Computed values

## La2PtGe (Amm2)
GGA-PBEsol results
resistivity at 300 K: 63 μΩ cm